DFT results

According to HSE06, an O vacancy near the interface of SiO2 on Si-strained Si0.5Ge0.5(001) (0.9 Å into the Si0.5Ge0.5 from interface 1, total charge 0, reaction: Si-Si + HF → Si-F + H-Si) (remark: one path at one site in one model; not checked against measurements) has an ETS relative to neutral site + HF(g) of 0.95 eV and an EFS − E(site⁰) − E(HF, gas) of -1.46 eV.